{"formula": "Ga-Zn-O in the amorphous phase (Ga:Zn at. ratio 1:5)", "case": "O atom (neighbours Ga at 1.80 Å (which has 3 O), Zn at 2.06 Å (4 O), Zn at 2.11 Å (4 O), Zn at 2.16 Å (4 O); 2.41 Å from the defect) at an O vacancy (charge +2; the missing O was bonded to 2 Ga and 1 Zn; nearest metals Ga at 1.9 Å, Zn at 2.2 Å, Zn at 3.3 Å, Zn at 3.5 Å and Zn at 3.5 Å), 1 eV broadening, energy scale calibrated to ZnO's measured peak", "xc": "LAK with a full core hole on r2SCAN geometries", "remark": "such values missed their lab check; a learned potential made the glass; includes a lasting rearrangement of the glass", "leading-edge position of the O K-edge XAS at σ_abs = 0.25 Mb [eV]": 530.91, "O K-edge XAS centroid (528–548 eV) [eV]": 538.44, "position of the 1st of 5 absorption peaks at the O K edge [eV]": 532.7, "O K-edge absorption peak energy (2nd of 5 peaks) [eV]": 535.2, "oxygen K-edge NEXAFS peak position (3rd peak out of 5) [eV]": 538.2, "E_peak (O K-edge XAS, peak 4 of 5) [eV]": 541.0}
{"formula": "In-Ga-Zn oxide (amorphous, 3:2:1 metal atomic ratio)", "case": "O atom (neighbours Ga at 1.82 Å (which has 4 O), In at 2.15 Å (6 O), In at 2.35 Å (6 O), In at 2.52 Å (7 O)), defect-free, quenched sample 4, 1 eV broadening, energy scale calibrated to ZnO's measured peak", "xc": "r2SCAN with half a core hole", "remark": "such values missed their lab check; a learned potential made the glass", "leading-edge position of the O K-edge XAS at σ_abs = 0.25 Mb [eV]": 531.80, "O K-edge XAS centroid (528–548 eV) [eV]": 538.53, "position of the 1st of 3 absorption peaks at the O K edge [eV]": 535.1, "O K-edge absorption peak energy (2nd of 3 peaks) [eV]": 538.2, "oxygen K-edge NEXAFS peak position (3rd peak out of 3) [eV]": 542.1}
{"formula": "Ga-Zn-O in the amorphous phase (Ga:Zn at. ratio 2:1)", "case": "O atom (neighbours Ga at 1.87 Å (which has 4 O), Ga at 1.90 Å (4 O), Ga at 1.91 Å (4 O); 2.51 Å from the defect) at an O vacancy (charge 0; the missing O was bonded to 2 Ga and 1 Zn; nearest metals Ga at 1.6 Å, Zn at 1.8 Å, Ga at 2.3 Å, Ga at 2.5 Å and Zn at 3.4 Å), 1 eV broadening, energy scale calibrated to ZnO's measured peak", "xc": "LAK with a full core hole on r2SCAN geometries", "remark": "such values missed their lab check; a learned potential made the glass", "leading-edge position of the O K-edge XAS at σ_abs = 0.25 Mb [eV]": 533.14, "O K-edge XAS centroid (528–548 eV) [eV]": 538.57, "position of the 1st of 2 absorption peaks at the O K edge [eV]": 534.7, "O K-edge absorption peak energy (2nd of 2 peaks) [eV]": 536.6}
{"formula": "InGaZnO₄ in a low-density amorphous state at 5.24 g/cm³", "case": "O atom (neighbours Ga at 1.83 Å (which has 4 O), Ga at 1.83 Å (4 O), In at 2.28 Å (6 O)), defect-free, quenched sample 7, 1 eV broadening, energy scale calibrated to ZnO's measured peak", "xc": "r2SCAN with a full core hole", "remark": "such values missed their lab check; a learned potential made the glass", "leading-edge position of the O K-edge XAS at σ_abs = 0.25 Mb [eV]": 532.15, "O K-edge XAS centroid (528–548 eV) [eV]": 538.82, "position of the 1st of 4 absorption peaks at the O K edge [eV]": 533.5, "O K-edge absorption peak energy (2nd of 4 peaks) [eV]": 534.8, "oxygen K-edge NEXAFS peak position (3rd peak out of 4) [eV]": 538.9, "E_peak (O K-edge XAS, peak 4 of 4) [eV]": 543.2}
{"formula": "In-Ga-Zn oxide (amorphous, 1:4:1 metal atomic ratio)", "case": "O atom (neighbours Ga at 1.87 Å (which has 4 O), Zn at 1.92 Å (4 O), In at 2.21 Å (6 O)), defect-free, quenched sample 1, 1 eV broadening, energy scale calibrated to ZnO's measured peak", "xc": "r2SCAN with half a core hole", "remark": "such values missed their lab check; a learned potential made the glass", "leading-edge position of the O K-edge XAS at σ_abs = 0.25 Mb [eV]": 531.85, "O K-edge XAS centroid (528–548 eV) [eV]": 538.66, "position of the 1st of 3 absorption peaks at the O K edge [eV]": 534.2, "O K-edge absorption peak energy (2nd of 3 peaks) [eV]": 537.5, "oxygen K-edge NEXAFS peak position (3rd peak out of 3) [eV]": 542.7}
{"formula": "In-Ga-O in the amorphous phase (In:Ga at. ratio 1:5)", "case": "O atom (neighbours Ga at 1.86 Å (which has 4 O), Ga at 1.89 Å (4 O), Ga at 1.95 Å (5 O)), defect-free, quenched sample 7, 1 eV broadening, energy scale calibrated to ZnO's measured peak", "xc": "LAK with a full core hole on r2SCAN geometries", "remark": "such values missed their lab check; a learned potential made the glass", "leading-edge position of the O K-edge XAS at σ_abs = 0.25 Mb [eV]": 532.89, "O K-edge XAS centroid (528–548 eV) [eV]": 538.71, "position of the 1st of 3 absorption peaks at the O K edge [eV]": 534.4, "O K-edge absorption peak energy (2nd of 3 peaks) [eV]": 536.0, "oxygen K-edge NEXAFS peak position (3rd peak out of 3) [eV]": 540.2}
{"formula": "In-Ga-O in the amorphous phase (In:Ga at. ratio 1:1)", "case": "O atom (neighbours In at 2.09 Å (which has 5 O), In at 2.10 Å (6 O), In at 2.16 Å (5 O)), defect-free, quenched sample 5, 1 eV broadening, energy scale calibrated to ZnO's measured peak", "xc": "r2SCAN with a full core hole", "remark": "such values missed their lab check; a learned potential made the glass", "leading-edge position of the O K-edge XAS at σ_abs = 0.25 Mb [eV]": 531.11, "O K-edge XAS centroid (528–548 eV) [eV]": 538.39, "position of the 1st of 4 absorption peaks at the O K edge [eV]": 532.3, "O K-edge absorption peak energy (2nd of 4 peaks) [eV]": 536.2, "oxygen K-edge NEXAFS peak position (3rd peak out of 4) [eV]": 538.8, "E_peak (O K-edge XAS, peak 4 of 4) [eV]": 546.0}
{"formula": "In-Zn-O in the amorphous phase (In:Zn at. ratio 1:3)", "case": "O atom (neighbours Zn at 1.85 Å (which has 4 O), Zn at 1.87 Å (4 O), Zn at 1.89 Å (4 O)), defect-free, quenched sample 6, 1 eV broadening, energy scale calibrated to ZnO's measured peak", "xc": "LAK with a full core hole on r2SCAN geometries", "remark": "such values missed their lab check; a learned potential made the glass", "leading-edge position of the O K-edge XAS at σ_abs = 0.25 Mb [eV]": 531.57, "O K-edge XAS centroid (528–548 eV) [eV]": 538.92, "position of the 1st of 3 absorption peaks at the O K edge [eV]": 533.9, "O K-edge absorption peak energy (2nd of 3 peaks) [eV]": 537.3, "oxygen K-edge NEXAFS peak position (3rd peak out of 3) [eV]": 543.4}
{"formula": "In-Ga-O in the amorphous phase (In:Ga at. ratio 2:1)", "case": "O atom (neighbours Ga at 1.87 Å (which has 4 O), Ga at 1.92 Å (5 O), In at 2.10 Å (6 O); 2.48 Å from the defect) at an O vacancy (charge +2; the missing O was bonded to 1 In and 2 Ga; nearest metals Ga at 2.1 Å, In at 2.2 Å, Ga at 2.6 Å, Ga at 2.8 Å and In at 3.6 Å), 1 eV broadening, energy scale calibrated to ZnO's measured peak", "xc": "r2SCAN with a full core hole", "remark": "such values missed their lab check; a learned potential made the glass; includes a lasting rearrangement of the glass", "leading-edge position of the O K-edge XAS at σ_abs = 0.25 Mb [eV]": 532.13, "O K-edge XAS centroid (528–548 eV) [eV]": 538.76, "position of the 1st of 3 absorption peaks at the O K edge [eV]": 534.2, "O K-edge absorption peak energy (2nd of 3 peaks) [eV]": 538.9, "oxygen K-edge NEXAFS peak position (3rd peak out of 3) [eV]": 542.0}
{"formula": "In-Ga-Zn oxide (amorphous, 2:1:1 metal atomic ratio)", "case": "O atom (neighbours Zn at 1.95 Å (which has 4 O), Zn at 1.97 Å (4 O), In at 2.13 Å (6 O), In at 2.21 Å (6 O)), defect-free, quenched sample 5, 1 eV broadening, energy scale calibrated to ZnO's measured peak", "xc": "LAK with a full core hole on r2SCAN geometries", "remark": "such values missed their lab check; a learned potential made the glass", "leading-edge position of the O K-edge XAS at σ_abs = 0.25 Mb [eV]": 532.20, "O K-edge XAS centroid (528–548 eV) [eV]": 538.29, "position of the 1st of 2 absorption peaks at the O K edge [eV]": 534.4, "O K-edge absorption peak energy (2nd of 2 peaks) [eV]": 538.1}
{"formula": "In-Ga-Zn oxide (amorphous, 10:1:1 metal atomic ratio)", "case": "O atom (neighbours In at 2.05 Å (which has 4 O), Zn at 2.08 Å (5 O), In at 2.20 Å (6 O), In at 2.26 Å (6 O); 1.77 Å from the defect) at an O vacancy (charge +2; the missing O was bonded to 4 In; nearest metals In at 2.0 Å, In at 2.2 Å, In at 2.3 Å, In at 2.3 Å and Ga at 3.4 Å), 1 eV broadening, energy scale calibrated to ZnO's measured peak", "xc": "r2SCAN with half a core hole", "remark": "such values missed their lab check; a learned potential made the glass", "leading-edge position of the O K-edge XAS at σ_abs = 0.25 Mb [eV]": 531.22, "O K-edge XAS centroid (528–548 eV) [eV]": 538.40, "position of the 1st of 3 absorption peaks at the O K edge [eV]": 533.6, "O K-edge absorption peak energy (2nd of 3 peaks) [eV]": 537.6, "oxygen K-edge NEXAFS peak position (3rd peak out of 3) [eV]": 546.9}
{"formula": "In-Zn-O in the amorphous phase (In:Zn at. ratio 2:1)", "case": "O atom (neighbours Zn at 1.97 Å (which has 4 O), In at 2.11 Å (4 O), In at 2.17 Å (6 O); 2.33 Å from the defect) at an O vacancy (charge +2; the missing O was bonded to 3 In and 1 Zn; nearest metals In at 2.1 Å, In at 2.2 Å, Zn at 2.3 Å, In at 2.7 Å and Zn at 3.2 Å), 1 eV broadening, energy scale calibrated to ZnO's measured peak", "xc": "r2SCAN with a full core hole", "remark": "such values missed their lab check; a learned potential made the glass; includes a lasting rearrangement of the glass", "leading-edge position of the O K-edge XAS at σ_abs = 0.25 Mb [eV]": 531.01, "O K-edge XAS centroid (528–548 eV) [eV]": 537.94, "position of the 1st of 5 absorption peaks at the O K edge [eV]": 532.6, "O K-edge absorption peak energy (2nd of 5 peaks) [eV]": 536.1, "oxygen K-edge NEXAFS peak position (3rd peak out of 5) [eV]": 537.7, "E_peak (O K-edge XAS, peak 4 of 5) [eV]": 540.1}
{"formula": "In-Ga-Zn oxide (amorphous, 2:3:1 metal atomic ratio)", "case": "O atom (neighbours Ga at 1.85 Å (which has 5 O), Ga at 2.02 Å (5 O), In at 2.09 Å (6 O)), defect-free, quenched sample 2, 1 eV broadening, energy scale calibrated to ZnO's measured peak", "xc": "r2SCAN with a full core hole", "remark": "such values missed their lab check; a learned potential made the glass", "leading-edge position of the O K-edge XAS at σ_abs = 0.25 Mb [eV]": 531.72, "O K-edge XAS centroid (528–548 eV) [eV]": 538.68, "position of the 1st of 4 absorption peaks at the O K edge [eV]": 533.5, "O K-edge absorption peak energy (2nd of 4 peaks) [eV]": 536.4, "oxygen K-edge NEXAFS peak position (3rd peak out of 4) [eV]": 540.2, "E_peak (O K-edge XAS, peak 4 of 4) [eV]": 543.1}
{"formula": "In₂O₃ (amorphous)", "case": "O atom (neighbours In at 2.10 Å (which has 5 O), In at 2.16 Å (6 O), In at 2.19 Å (6 O)), defect-free, quenched sample 2, rearranged to a lower form, 1 eV broadening, energy scale calibrated to ZnO's measured peak", "xc": "r2SCAN with a full core hole", "remark": "such values missed their lab check; a learned potential made the glass", "leading-edge position of the O K-edge XAS at σ_abs = 0.25 Mb [eV]": 530.83, "O K-edge XAS centroid (528–548 eV) [eV]": 538.09, "position of the 1st of 2 absorption peaks at the O K edge [eV]": 533.2, "O K-edge absorption peak energy (2nd of 2 peaks) [eV]": 536.7}
{"formula": "Ga-Zn-O in the amorphous phase (Ga:Zn at. ratio 1:2)", "case": "O atom (neighbours Ga at 1.83 Å (which has 4 O), Zn at 1.99 Å (4 O), Zn at 2.12 Å (4 O), Zn at 2.13 Å (5 O)), defect-free, quenched sample 2, 1 eV broadening, energy scale calibrated to ZnO's measured peak", "xc": "r2SCAN with a full core hole", "remark": "such values missed their lab check; a learned potential made the glass", "leading-edge position of the O K-edge XAS at σ_abs = 0.25 Mb [eV]": 532.14, "O K-edge XAS centroid (528–548 eV) [eV]": 538.67, "position of the 1st of 3 absorption peaks at the O K edge [eV]": 534.1, "O K-edge absorption peak energy (2nd of 3 peaks) [eV]": 537.5, "oxygen K-edge NEXAFS peak position (3rd peak out of 3) [eV]": 543.1}
{"formula": "In-Ga-Zn oxide (amorphous, 5:1:6 metal atomic ratio)", "case": "O atom (neighbours In at 2.11 Å (which has 5 O), In at 2.17 Å (5 O), In at 2.20 Å (5 O)), defect-free, quenched sample 6, 1 eV broadening, energy scale calibrated to ZnO's measured peak", "xc": "r2SCAN with a full core hole", "remark": "such values missed their lab check; a learned potential made the glass", "leading-edge position of the O K-edge XAS at σ_abs = 0.25 Mb [eV]": 531.17, "O K-edge XAS centroid (528–548 eV) [eV]": 538.20, "position of the 1st of 3 absorption peaks at the O K edge [eV]": 532.7, "O K-edge absorption peak energy (2nd of 3 peaks) [eV]": 537.1, "oxygen K-edge NEXAFS peak position (3rd peak out of 3) [eV]": 544.4}